Simulation summary

## bixbyite In2O3 (Ia-3), Ga on In's site next to interstitial O, charge +1, spin 1/2, on the In site with 6 O at a mean 2.19 Å, about C1 symmetry, nucleus: In with 5 O at 2.07 to 2.20 Å, 2.96 Å from the atom with the most spin
r2SCAN on HSE06 geometries results
remark: the isotropic part lacks core polarization
isotropic hyperfine coupling constant a_iso for ¹¹⁵In: -14.0 MHz
axial hyperfine parameter b for indium-115 (with A∥ = a + 2b): 2.67 MHz

## ZB indium(III) phosphide, (H_i–B_In) defect complex, charge 0, spin 1/2, about C3v symmetry, nucleus: In with 4 P at 2.54 to 2.55 Å, 2.54 Å from the atom with the most spin, mean of 3 alike
r2SCAN on HSE06 geometries results
remark: this charge is never the stable one; the isotropic part lacks core polarization; in a test radical the isotropic part was over 25% off the all-electron value
isotropic hyperfine coupling constant a_iso for ¹¹⁵In: -75.4 MHz
axial hyperfine parameter b for indium-115 (with A∥ = a + 2b): -2.09 MHz

## c-elemental silicon, (In_Si–Au_Si) defect complex, charge -1, spin 1/2, about Cs symmetry, nucleus: In with 3 Si at 2.53 to 2.54 Å and 1 Au at 2.74 Å, part of the defect, 3.84 Å from the atom with the most spin
r2SCAN on HSE06 geometries results
remark: the isotropic part lacks core polarization; in a test radical the isotropic part was over 25% off the all-electron value
isotropic hyperfine coupling constant a_iso for ¹¹⁵In: -51.0 MHz
axial hyperfine parameter b for indium-115 (with A∥ = a + 2b): 6.20 MHz

## monoclinic hafnium dioxide (#14), (H_i–In_Hf) defect complex, charge +1, spin 1/2, about C1 symmetry, nucleus: In with 6 O at 2.07 to 2.33 Å, part of the defect, 2.51 Å from the atom with the most spin
HSE06 hybrid DFT results
remark: the isotropic part lacks core polarization
isotropic hyperfine coupling constant a_iso for ¹¹⁵In: -120 MHz
axial hyperfine parameter b for indium-115 (with A∥ = a + 2b): 2.30 MHz

## monoclinic InGaZnO4 (indium gallium zinc oxide) (#10), (Zn_Ga–Li_Zn) defect complex, Ga and Zn ordered in rows, charge +1, spin 3/2, about C1 symmetry, nucleus: In with 6 O at 2.15 to 2.24 Å, 4.45 Å from the atom with the most spin
DD-PBE0 on HSE06 geometries results
remark: the isotropic part lacks core polarization
isotropic hyperfine coupling constant a_iso for ¹¹⁵In: -16.3 MHz
axial hyperfine parameter b for indium-115 (with A∥ = a + 2b): 0.27 MHz

## rutile stannic oxide (#136), (H_i–In_Sn) defect complex, charge +1, spin 1/2, about C1 symmetry, nucleus: In with 6 O at 2.06 to 2.31 Å, part of the defect, 2.3 Å from the atom with the most spin
DD-PBE0 on HSE06 geometries results
remark: the isotropic part lacks core polarization
isotropic hyperfine coupling constant a_iso for ¹¹⁵In: -46.3 MHz
axial hyperfine parameter b for indium-115 (with A∥ = a + 2b): -1.75 MHz

## B4 zinc(II) oxide, (In_Zn–Cu_Zn) defect complex, charge +1, spin 1/2, about C1 symmetry, nucleus: In with 4 O at 2.03 to 2.06 Å, part of the defect, 3.39 Å from the atom with the most spin
PBEsol on HSE06 geometries results
remark: rough, as it's sensitive to the k-mesh; the isotropic part lacks core polarization
isotropic hyperfine coupling constant a_iso for ¹¹⁵In: -18.0 MHz
axial hyperfine parameter b for indium-115 (with A∥ = a + 2b): 0.37 MHz